Computed values

Compound	Space group	Case	Theory	Result
GaAl2P2N	Imm2	-	WC	hole mass (harmonic mean over directions) 0.314 m_e
InSe	-	2D sheet, under an in-plane biaxial strain of -1.5%	PBE+D3(BJ)+SOC	electron affinity 4.38 eV